Calculations on the band of the Si-O stretch of OH bonded to Si (mixed with the motion of the slab's own bonds; bend of OH bonded to Si; the higher in wavenumber of 2 such; 6 modes per cell) at the reacting site after the step Hf-O-H* + HfCl4 → Hf-O-HfCl3* + HCl (earlier: HfCl4 binds at O-H and loses Cl as HCl, then H2O replaces the grafted group's Cl with OH, releasing HCl (three times)) on (101) surface of α-cristobalite SiO$_2$ with 4.9 Q³ silanols/nm² (computational cell 1.6 nm² in area) with PBEsol (remark: such values missed their lab check in r2SCAN+rVV10; the product may have lower forms) yield an intensity-weighted harmonic frequency ΣI_iω_i/ΣI_i of 960 cm-1.

Calculations on the 10 O atoms (those within 4 Å of the defect) at an O vacancy (charge +2; the missing O was bonded to 2 Ga and 2 Zn; nearest metals Zn at 2.1 Å, Ga at 2.5 Å, Ga at 2.6 Å, Ga at 2.6 Å and Zn at 2.7 Å) in amorphous Ga-Zn oxide (Ga:Zn = 1:2) with r2SCAN (remark: not checked against measurements; a learned potential made the glass; without the cell's charged background, about 0.2 eV higher per unit of positive charge) yield an initial-state ⟨E$_B$(defect) − E$_B$(no defect)⟩ for the O 1s level of the same atoms of -0.04 eV.

With HSE06, we obtain for the P$_\text{Si}$-N$_\text{O}$ associate in zircon-type ZrSiO$_4$ (lowest-energy configuration for each charge state) (remark: not checked against measurements) a lowest principal elastic dipole moment at charge -2 and E$_F$ = E$_v$ (positive sign: defect expands the lattice) of 8.8 eV, an intermediate principal component of the defect elastic dipole in charge state -2, Fermi energy at the valence-band maximum, positive for a defect that expands the host of 10.0 eV and a P$_1$ in the -2 charge state for E$_F$ = E$_v$ (elastic dipole principal values ordered P$_1$ ≥ P$_2$ ≥ P$_3$, positive for dilatation of the crystal) of 22.4 eV.

With LAK on r²SCAN geometries, we obtain for an O atom (bonded to 1 In and 3 Ga; 2.78 Å from the defect) at an O vacancy with one H 2.7 Å away (charge -1; as H on metal; the missing O was bonded to 1 Ga and 2 Zn; the metals nearest to the vacant site are Ga at 1.4 Å, Zn at 1.8 Å, Ga at 2.9 Å, Zn at 3.4 Å and Ga at 3.7 Å) in amorphous InGaZnO4 of low density (5.53 g/cm³) (remark: such values missed their lab check; a learned potential made the glass; metals trap two of the electrons, and in HSE06 such forms are almost never as stable as charge +1) a ¹⁷O C_Q of 2.35 MHz.

With ωB97M-V/SMD//B3LYP-D4, we obtain for Ge-Ge bond oxidation by aqueous peracetic acid (Ge cluster model Ge(GeH$_3$)(OH)$_2$-GeH$_3$) (microsolvated by 3 additional H2O, c(etchant) = 1 mol/L, oxidation in multiple steps) (remark: this method missed its lab check; B3LYP-D4 and ωB97M-V disagree, so the saddle may be misplaced; probably too high, as this functional overestimates saddles with a long O-O bond; ωB97M-V's barriers for Ge and SiGe are far above those from measured etch rates) a gas-phase electronic contribution to the activation free energy at 25 °C of 40.2 kJ/mol, a contribution of implicit solvation to the free energy of activation at 25 °C of 1.0 kJ/mol, a ΔZPE‡ at 25 °C of 5.4 kJ/mol, a thermal enthalpy component of the free energy barrier at 25 °C of 0.4 kJ/mol and an entropy correction (-TΔS) to the Gibbs activation energy at 25 °C of 55.5 kJ/mol.

Calculations on Ca diffusion by exchange with a vacancy in cubic Al (aluminium) (Fm$\bar{3}$m) (on the Al sublattice, in a pair with one Al vacancy) with r2SCAN (remark: not checked against measurements) yield a 3D migration barrier of 0.72 eV, a highest saddle-point energy for solute jumps, relative to the most stable solute–vacancy pair of 0.21 eV and a binding energy of the solute–vacancy pair (positive values mean binding) of 0.29 eV.

With LAK on r²SCAN geometries, we obtain for a Ga atom (bonded to 4 O; 3.88 Å from the defect) at interstitial H (charge -1; as a hydroxyl; nearest metals Zn at 2.4 Å, In at 2.6 Å, In at 2.7 Å, In at 3.0 Å and In at 3.3 Å) in amorphous In-Ga-Zn oxide (In:Ga:Zn = 4:1:1) (remark: such values missed their lab check; a learned potential made the glass; metals trap two of the electrons, and in HSE06 such forms are almost never as stable as charge +1; includes a lasting rearrangement of the glass) a C_Q(⁷¹Ga) of 36.0 MHz.

Calculations on the surface reaction SiH$_3$N(CH$_3$)$_2$_ad → SiH$_2$N(CH$_3$)$_2$_ad + H_ad on Si-terminated Mo$_3$Si(110) in the presence of 16.3 coadsorbed O per nm² (slab area 1.35 × 10⁻¹⁴ cm² per cell) with optB88-vdW//rev-vdW-DF2 (remark: the same calculation in rev-vdW-DF2 missed its lab check on clean surfaces' barriers; the surface itself rearranges; counts from the reactant's rearranged layer; the top may be too high, as its layer is in a higher form than the reactant's; the search may have missed a lower arrangement of the layer; may include a further rebuilding of the surface; it binds differently on the clean surface) yield a ΔE$_{TS}$ relative to the clean surface (gas-phase reference for both) of 0.68 eV.

Calculations on the product complex of the gas-phase protolysis Mo((CH3)3CN)2(N(CH3)2)2 + CH3CH(CH3)OH → Mo(CH3CH(CH3)O)((CH3)3CN)2(N(CH3)2) + HN(CH3)2 (spin multiplicity 1) with PBE0-D3(BJ)//ωB97X-D3(BJ) (remark: not checked against measurements) yield a ΔH(298 K) relative to separated reactants of -63.5 kJ/mol.

Calculations on F on O's site next to Y on Al's site in alpha-Al2O3 (R-3c) (in its lowest form at each charge) with HSE06 (remark: its two charges lie on unlike sites or axes; it may have changed its form; not checked against measurements) yield a (+1/-1) charge transition level above the VBM at -2% biaxial strain in the (001) plane of 7.079 eV.

With r²SCAN molecular dynamics, we obtain for the Al PKA in cubic AlSb (aluminium antimonide) (F$\bar{4}$3m) (PKA bonded to 4 Sb, 144-atom supercell, T = 0 K, recoil about 3° off [$\bar{1}$$\bar{1}$$\bar{1}$] and 68° from the direction to a bonded neighbor, impact parameter 2.3 Å with the Sb atom 4.6 Å ahead) a peak kinetic energy of any non-PKA atom (6.31 eV recoil) of 0.5 eV, a peak kinetic energy of any non-PKA atom (6.91 eV recoil) of 0.2 eV, a peak kinetic energy of any non-PKA atom (7.57 eV recoil) of 0.8 eV, a peak kinetic energy of any non-PKA atom (8.29 eV recoil) of 0.6 eV, a peak kinetic energy of any non-PKA atom (9.95 eV recoil) of 1.1 eV and a peak kinetic energy of any non-PKA atom (11.9 eV recoil) of 2.1 eV.

With harmonic transition-state theory on r²SCAN+rVV10//rev-vdW-DF2, we obtain for the elementary step Ir(acac)(CO)$_2$* → Ir(acac)(CO)* + CO* on the iridium (111) surface predosed with 11.2 Al per nm² (1.61 nm² cell, acac: acetylacetonate) (remark: the same calculation in rev-vdW-DF2 missed its lab check on clean surfaces' barriers; the surface itself rearranges; the search may have missed a lower arrangement of the layer; a lower path, on which other bonds change too, may exist; DFT didn't follow the whole path; may be too fast, as any rise to the separated fragments isn't counted) a log10 of the reaction probability per incident gas molecule at 300 °C of 0.0.

With r2SCAN, we obtain for P42/nmc-phase Hf$_{0.25}$Zr$_{0.75}$O$_2$ whose cation sites are 6.25% La and whose O sites are 1.56% vacant, the vacancies compensating the dopant (unstressed, disorder represented by a single Zr$_{23}$Hf$_7$La$_2$O$_{63}$ quasirandom cell) (remark: not checked against measurements; the tetragonal cell has distorted in this method) a shortest pseudocubic lattice parameter of 5.126 Å, a middle pseudocubic lattice parameter of 5.136 Å and a pseudocubic long-axis length of 5.261 Å.

Calculations on Ni$_\text{i}$ in zinc-blende cadmium(II) sulfide (F$\bar{4}$3m) with r2SCAN yield a minimum Ni–S interatomic distance in charge state +2 of 2.36 Å and a minimum Ni–S interatomic distance in charge state +1 of 2.25 Å.

With r²SCAN+rVV10, we obtain for the reaction H* + H* → H2(g) (recombinative desorption) at two bonded surface atoms (In-H and As-H) on otherwise unpassivated GaAs(110) surface (slab model with a 1.35 nm² lateral cell) (remark: not checked against measurements) an energy change of reaction, final state = separated products of -0.01 eV, a surface reaction energy excluding product desorption of -0.10 eV and a desorption energy of the gaseous product of 0.09 eV.

With r²SCAN on HSE06 geometries, we obtain for the N$_\text{O}$-Mg$_\text{Zr}$ associate in monoclinic zirconium oxide (charge +2, spin 1/2, on the O site with 3 Zr at a mean 2.09 Å, about C1 symmetry, nucleus: Zr with 7 O at 2.05 to 2.29 Å, 3.09 Å from the atom with the most spin) a ⁹¹Zr quadrupole coupling constant C$_Q$ of 16.2 MHz and a net unpaired spin inside the atomic Voronoi polyhedron of 0.013 electrons.

With RPBE-D3(0) on r²SCAN+rVV10 geometries, we obtain for one Si atom on free-standing monolayer 1H-WSe2 with two Se vacancies, one in each face and as close as they can be (remark: r2SCAN+rVV10 missed the one such barrier measured; bonds of the sheet break open; only between two bound sites, not for getting free; leaving the opening costs more; partly strain, at r2SCAN+rVV10's lattice constant) a through-sheet diffusion barrier measured from the landing position of 1.71 eV.

With G0W0@ωB97X-D3(BJ)//ωB97X-D3(BJ), we obtain for gaseous C2F5CN (name: pentafluoropropionitrile) an ionization energy of occupied level 1, counted from the highest, degenerate levels grouped of 14.1 eV, an ionization energy of occupied level 2, counted from the highest, degenerate levels grouped of 14.2 eV, an ionization energy of occupied level 3, counted from the highest, degenerate levels grouped of 14.5 eV, an ionization energy of occupied level 4, counted from the highest, degenerate levels grouped of 15.1 eV, an ionization energy of occupied level 5, counted from the highest, degenerate levels grouped of 16.5 eV and an ionization energy of occupied level 6, counted from the highest, degenerate levels grouped of 17.1 eV.

With LAK on r²SCAN geometries, we obtain for an O atom (bonded to 1 Ga and 2 Zn; 3.42 Å from the defect) at an O vacancy with one H 2.8 Å away (charge -1; as H on metal; the missing O was bonded to 1 Ga and 2 Zn; the metals nearest to the vacant site are Zn at 1.5 Å, Ga at 1.6 Å, Zn at 1.9 Å, Zn at 3.2 Å and Zn at 3.5 Å) in amorphous Ga-Zn-O with Ga:Zn = 1:5 (remark: such values missed their lab check; a learned potential made the glass; metals trap two of the electrons, and in HSE06 such forms are almost never as stable as charge +1) a ¹⁷O C_Q of 3.84 MHz.

Calculations on (Sr, Mo) co-doped monoclinic ZrO$_2$ (P21/c) with 3.12% Sr and 3.12% Mo on the cation sites (unstressed, disorder represented by a single Zr$_{30}$SrMoO$_{64}$ quasirandom cell) with HSE06 on r²SCAN+rVV10 geometries (remark: not checked against measurements) yield a calculated electronic band gap (counting any defect levels) of 3.0 eV.

Calculations on TaCl$_5$ on the bare (0001) facet of hexagonal La$_2$O$_3$ (molecular adsorbate, areal density 0.83 nm⁻²) with r²SCAN+rVV10 yield a length of the shortest adsorbate-to-surface Cl-La bond of 3.18 Å, a length of the shortest adsorbate-to-surface Ta-O bond of 1.88 Å and a largest-magnitude change in Ta-Cl bond length on adsorption (signed) of 0.182 Å.

With harmonic transition-state theory on RPBE//rev-vdW-DF2, we obtain for the elementary step NH$_3$* + I* ⟶ NH$_2$* + HI* on I-precovered Mo(110) at 6.2 I per nm² (slab area 1.12 × 10⁻¹⁴ cm² per cell) (remark: the barrier may be too high, as the path starts above the reactants' lowest state) a log10 of the forward rate coefficient in s⁻¹ per surface site at 200 °C, for unit coverages of the reactants of -2.8, a log10 of the forward rate coefficient in s⁻¹ per surface site at 300 °C, for unit coverages of the reactants of -0.1, a log10 of the forward rate coefficient in s⁻¹ per surface site at 400 °C, for unit coverages of the reactants of 1.9 and a log₁₀(k_−1/s⁻¹), reverse step, per site with θ = 1 for each reacting adsorbate, T = 300 °C of 13.1.

Calculations on an MFM capacitor at V = 0 (film: Pca21 Hf$_{0.5}$Zr$_{0.5}$O$_2$ (001), both electrodes: NbN (111) with Nb termination) (8 cation planes thick, ordered alloy, rock-salt NbN strained to fit the film, abrupt single-domain model, polarization counted from cubic fluorite, polarized from bottom to top, with one O moved from the film's outermost layer into the electrode at the bottom interface, one per 79 Å², neutral cell) with PBEsol on r²SCAN+rVV10 geometries (remark: the same calculation in r2SCAN+rVV10 missed its lab check; an electrode reconstructed; the defect may be spread over several sites) yield a film-to-electrode O transfer energy ΔE of 0.58 eV.

Calculations on cleavage of fluorine from surface-bound PF$_3$, with PF$_2$ and F both staying adsorbed, on Ni$_2$Al$_3$(10$\bar{1}$1) terminated by aluminum with rev-vdW-DF2 (remark: not checked against measurements; an adsorbate has partly split) yield a reaction energy relative to isolated adsorbed species, without coadsorbate interactions of -0.77 eV.

With RPBE + harmonic transition-state theory on rescaled rev-vdW-DF2 geometries and vibrations, we obtain for inward H diffusion at the FM Ni(111) surface (inward hop of the weakest-bound adsorbed H (10.5 nm⁻², 5/cell) from its most stable surface site to the most stable site ≤2.15 Å under the surface, other adatoms remaining on top, no tunneling) (remark: not checked against measurements) a log₁₀(k/s⁻¹) at 200 °C of 4.6, a log₁₀(k/s⁻¹) at 300 °C of 6.1 and a log₁₀(k/s⁻¹) at 400 °C of 7.2.

With r2SCAN, we obtain for a Si dangling bond (backed by two Si and one Ge, a model of the Pb1 centre) near the interface of SiO$_2$/Si$_{0.5}$Ge$_{0.5}$(001) interface with the Si$_{0.5}$Ge$_{0.5}$ strained to Si (1.0 Å into the Si0.5Ge0.5 from interface 1, total charge 0, reaction: Si• + HF → Si-F + H) (remark: one path at one site in one model; a route with other bond changes is lower; the released atom ends up bonded, not free; not checked against measurements) an apparent reaction barrier measured from the isolated neutral dangling bond and gaseous HF of 1.49 eV.

Calculations on a Ga atom (in C4H10Ga; bonded to 2 C, and to 2 Cl of the surface) of reacted GaEt3 (split into C4H10ClGa (with Cl from the slab, on Cl) and C2H5 (on Ge)) on (100)-oriented Si$_{0.5}$Ge$_{0.5}$ in the 2×1 dimer reconstruction with one chemisorbed Cl at every dimer atom (adsorbed at an areal density of 0.82/nm²) with PBEsol ΔSCF on r²SCAN+rVV10 geometries (remark: not checked against measurements; one random arrangement of the alloy; other products may be lower) yield a Ga 2p3/2 core-level shift (CLS) vs. gas-phase TEGa Ga bonded to 3 C of -0.06 eV.

Calculations on Mo((CH3)3CN)2(CH3NCH2)(N(CH3)2) adsorbed on Mo/Si-terminated tetragonal MoSi2(110) with rev-vdW-DF2 yield a d(Mo_ads–Si_surf), shortest of 2.50 Å, a shortest Mo(adsorbate)–Mo(surface) bond length of 2.94 Å, a d(C_ads–Mo_surf), shortest of 2.28 Å, a d(N_ads–Mo_surf), shortest of 1.96 Å, a d(H_ads–Mo_surf), shortest of 2.11 Å and a r$_{max}$(Mo–N), adsorbate-internal bonds of 2.28 Å.

With r²SCAN with semicore states, we obtain for a Ga atom (bonded to 5 O at 1.89 to 1.96 Å) in amorphous Ga2O3 (defect-free, quenched sample 5) (remark: such values missed their lab check; a learned potential made the glass) a C_Q(⁷¹Ga) of 22.6 MHz.

With LDA, we obtain for polar orthorhombic (Pca21) ZrO2 with uncompensated vacancies on 1.56% of the O sites (clamped to the polar phase's (111) plane at +2% biaxial strain, in its own lowest orientation, Zr32O63 cell) (remark: not checked against measurements) a shortest pseudocubic lattice parameter of 5.055 Å, a middle pseudocubic lattice parameter of 5.059 Å and a pseudocubic long-axis length of 5.254 Å.

Calculations on a Cl atom (bonded to Ga of the surface) of reacted HCl (split into Cl (on Ga) and H (on N)) on bare, unpassivated (10$\bar{1}$0) GaN (adsorbed at an areal density of 1.01/nm²) with r²SCAN on r²SCAN+rVV10 geometries (remark: other products may be lower) yield a net Bader charge of the chlorine atom in the ground state of -0.63 e, a QTAIM charge of Cl in the presence of the core hole, including the hole's charge of 0.10 e and an adsorbate Bader electron gain in the core-hole state (overstates charge transfer) of 0.27.

Calculations on the gas-phase protolysis TaH3Cp2 + CH3OH → TaH3(CH3O)Cp + CpH with ωB97X-D3(BJ) yield an entropy of the singlet transition state relative to the separated reactants at 298 K and 1 bar of -147.2 J/(mol K) and a ZPE contribution to ΔH‡ relative to the separated reactants on the singlet surface of -10.3 kJ/mol.